MgTa$_{3}$Fe$_{8}$ (space group P3m1), neutral Ta vacancy (next to 12 Fe, 3 Mg and 1 Ta), supercell size: 36 atoms, reference: pure elements by r²SCAN+rVV10 (remark: doubtful: it includes the strain energy of another functional's geometry) -> formation energy E$_{f}$ 3.86 eV
Mg$_{3}$GeSi$_{4}$N$_{8}$ (space group C2), neutral Mg vacancy (site 2 of 2), supercell size: 32 atoms, reference: pure elements by r²SCAN+rVV10 (remark: doubtful: it includes the strain energy of another functional's geometry) -> formation energy E$_{f}$ 1.94 eV
FeCo$_{2}$PdNi$_{4}$ (space group P$\bar{4}$m2), neutral Ni-on-Fe antisite defect, supercell size: 32 atoms, reference: pure elements by DFT-PBEsol -> formation energy E$_{f}$ 0.25 eV
In$_{2}$GaAl$_{3}$P$_{6}$ (space group Pm), neutral In self-interstitial, supercell size: 24 atoms, reference: pure elements by DFT-PBEsol -> formation energy E$_{f}$ 3.45 eV